DFT results

At the HSE level, rhombohedral Mg6Ti9N16 (R-3m) shows a computed band gap of 1.42 eV. According to HSE, orthorhombic ThTe2 (Pnma) has a computed band gap of 1.76 eV.